Computed values

## TiAu, thin (100)-oriented layer, about 14 Å thick
DFT-PBEsol results
electron work function: 4.55 eV

## rhombohedral CoPt3(11-20) surface [R-3m, No. 166], 6.8 Å film
hybrid DFT (HSE06) results
electron work function: 4.83 eV

## hexagonal Ti4In3(0001) surface [P63/m, No. 176], 11.8 Å film
DFT-PBEsol results
electron work function: 4.36 eV

## AlB2-type MgB2(10-11) surface, 8.5 Å film
DFT-PBEsol results
electron work function: 3.59 eV

## PtNiF2 [R-3m], (11-20) surface, 8.4 Å film
mBEEF results
remark: doubtful
electron work function: 4.80 eV

## Ta4WMo, thin (110)-oriented layer, about 9 Å thick, with Fe for the outermost W
DFT (r2SCAN) results
electron work function: 4.54 eV

## orthorhombic BaGa2Ge2(010) surface [Cmcm, No. 63], 10.7 Å film
optB88-vdW results
electron work function: 3.63 eV

## Zr2Mo3Ge4 [P21/c], (010) surface, 10.2 Å film
vdW-DF2 results
electron work function: 3.65 eV